DFT results

When the gas-phase dissociative electron attachment e⁻ + Ta(vinyl)F4 → Ta(vinyl)F3⁻ + F is calculated with r2SCAN-D4//ωB97X-D3(BJ) (remark: not checked against measurements), the thermochemical threshold energy at 0 K is 5.16 eV.

When NH₃ adsorbed on hydroxylated rutile SnO₂(110), with 4.7 terminal OH and 4.7 bridging OH per nm² (coverage 0.78 per nm², reacted: NH4 (with H from the surface, unbound)) is calculated with r2SCAN+rVV10 (remark: not checked against measurements; depends on the slab's thickness; other products may be lower), the reactive adsorption energy from the gas (negative if exothermic) is -0.68 eV.

We ran RPBE on titanium disilicide (space group Cmcm) (remark: not checked against measurements) and found that its Schottky defect formation energy per formula unit (defects far apart) is 2.43 eV, its antisite pair formation energy (defects far apart) is 4.43 eV, its Ti Frenkel pair formation energy (defects far apart) is 6.11 eV and its Si Frenkel pair formation energy (defects far apart) is 4.84 eV.

We ran PBE0-D3(BJ)//ωB97X-D3(BJ) on gas-phase negative ion formation via e⁻ + FeI(CO)₄ → Fe(CO)₄ + I⁻ (remark: not checked against measurements; a ground state's spin is unsure) and found that its thermochemical threshold energy at 0 K is -0.76 eV.

We ran PBE0-D3(BJ)/SMD//B3LYP-D4 with no outer waters on the reaction [MoO(OH)₃(H₂O)] + HF ⇌ [MoOF(OH)₂(H₂O)₂] in aqueous solution (remark: not checked against measurements, and ωB97M-V/SMD's mean absolute error on binding constants is 8.1 log units) and found that its log10 of the equilibrium constant at 25 °C is 4.8.

When a Ga atom (neighbours O at 1.83, 1.84, 1.87 and 1.91 Å; nearest metal Ga at 3.07 Å; 4.69 Å from the defect) at an O vacancy (charge +1; the missing O was bonded to 3 Ga; nearest metals Ga at 1.7 Å, Ga at 1.9 Å, Ga at 2.3 Å, In at 3.5 Å and Ga at 3.7 Å) in amorphous In-Ga oxide (In:Ga = 1:5) is calculated with LAK on r2SCAN geometries (remark: not checked against measurements; a learned potential made the glass; the isotropic part lacks core polarization; this form is never the stable one in HSE06), the isotropic ⁶⁹Ga hyperfine coupling is 30.0 MHz, the principal ⁶⁹Ga hyperfine value (smallest in size) is 28.2 MHz, the principal ⁶⁹Ga hyperfine value (middle in size) is 28.6 MHz and the principal ⁶⁹Ga hyperfine value (largest in size) is 33.3 MHz.

We ran r2SCAN+rVV10 on an isolated slab with 2 metal-atom layers built from bulk ferroelectric Pca21 ZrO₂ in the (111) orientation (polar axis [001], H₂O-covered surfaces (4 H₂O/46 Å² each)) (remark: not checked against measurements) and found that its change from the bulk in the spacing between cation layers 1 and 2 (counted from the polarization's positive face) is 1.2 %.

We ran HSE06 on the Fe interstitial in hexagonal boron nitride (remark: a lower state may be missing; this method missed its lab check on levels) and found that its zero phonon line (hole capture at charge 0) is 3.37 eV, its relaxation energy (hole capture at charge 0) is 0.41 eV, its mean phonon energy (hole capture at charge 0) is 124 meV, its lower bound on the Huang Rhys factor (hole capture at charge 0) is 3.3, its classical barrier to nonradiative capture (hole capture at charge 0) is 5.33 eV and its emission peak if radiative (hole capture at charge 0) is 2.96 eV.

When the electron-induced loss of a singly charged hydrogen cation from gas-phase LaH₂(OH) leaving neutral LaH(OH) and 2 free electrons is calculated with CCSD(T)//ωB97X-D3(BJ) (remark: not checked against measurements), the thermochemical threshold energy at 0 K is 16.45 eV.

When H2 adsorbed on methylated amorphous SiO2 (a model of SiOCH), with 2.8 Si-CH3 and 1.4 OH per nm², carrying the product of O-H* + Ru(C6H6)(chd) → O-Ru(C6H6)(chd·H)* (1.45 nm² supercell) is calculated with transition-state theory on rev-vdW-DF2//r2SCAN+rVV10 (remark: not checked against measurements; one patch of a glass that a learned potential made; the slab may have a lower form), the log10 of the rate constant of molecular desorption in s⁻¹ (250 °C) is 13.0, the log10 of the rate constant of molecular desorption in s⁻¹ (350 °C) is 13.0 and the log10 of the rate constant of molecular desorption in s⁻¹ (450 °C) is 12.9.

We ran RPBE ΔSCF on r2SCAN+rVV10 geometries on an I atom (bonded to 3 Cu of the surface; one of 3 alike) of reacted SiI4 (split into ISi (on Cu) and 3 × I (on Cu)) on Cu(111) (clean surface) (θ = 1.14 nm⁻²) (remark: its lab check passed, but had no case like this; other products may be lower) and found that its core-level I 3d5/2 binding energy (from the Fermi level, calibrated to one measured line) is 619.41 eV.

We ran TASK on r2SCAN geometries on heavily tin-doped In₂O₃ (Ia-3) with 6.25% indium-site substitution (1.9×10²¹ cm⁻³) (periodic neutral impurity centers of point group -3, first coordination shell of 6 O, pristine r2SCAN lattice vectors, non-SOC calculation) (remark: not checked against measurements; another form is close in energy, and other methods may prefer it) and found that its band velocity relative to the undoped band's (corrected for the array's band folding, at the Fermi surface) is 1, its spectral weight kept by the unfolded band (at the Fermi surface) is 97 %, its share of the band on Sn (at the Fermi surface) is 5.3 % and its share of the band on the replaced atom before doping (at the Fermi surface) is 3.4 %.

We ran r2SCAN+rVV10 on an anatase cell of 8 TiO₂ units in which magnesium replaces 1 of the titanium atoms and 1 oxygen atom is missing (lowest-energy configuration found, zero stress, space group Cm, ideal anatase axes with a ≤ b) (remark: not checked against measurements; the anatase cell is probably only metastable; an anion lies between two sites, so this means little; the cell is polar, so this may be a frozen ferroelectric's response; includes local shifts around the defects) and found that its ionic polarization from formal charges is 7.0 μC/cm².

When interstitial Cl in a non-crystalline In-Ga-Zn mixed oxide (In:Ga:Zn = 1:4:1 by moles of metal) (site where it sits as a chloride ion in charge state -1, Cl bonded to Zn at 2.33 Å and In at 2.71 Å, EF at the CBM, relative to ½Cl₂) is calculated with HISS (remark: a learned potential made the glass; not checked against measurements; one site in one model), the formation energy (charge -1) is -1.56 eV.

We ran HSE06 on tetragonal ZrO₂ in P42/nmc with Ca at 3.12% of the cation sites, compensating O vacancies at 1.56% and non-compensating O vacancies at 1.56% of the O sites (0 GPa, Zr₃₁CaO₆₂ quasirandom supercell, single configuration) (remark: not checked against measurements) and found that its shortest edge of the pseudocubic cell is 5.082 Å, its middle edge of the pseudocubic cell is 5.084 Å and its longest edge of the pseudocubic cell is 5.184 Å.

When Zr(NMe2)4 adsorbed on bare CoSi2(111), ending in a Si-Co-Si trilayer (coverage 0.91 per nm², intact) is calculated with vdW-DF2 (remark: not checked against measurements), the adsorption energy (negative if bound) is -1.62 eV.